{"compound": "Sb4 Si3", "space_group": "P31c", "method": "PET-OMat-S (machine-learned potential)", "cell volume per atom [Å3/atom]": 30.2}
{"compound": "IrIn", "space_group": "Pm-3m", "system": "+1% biaxial strain in the (001) plane", "method": "PET-OMat-S (machine-learned potential)", "cell volume per atom [Å3/atom]": 17.3}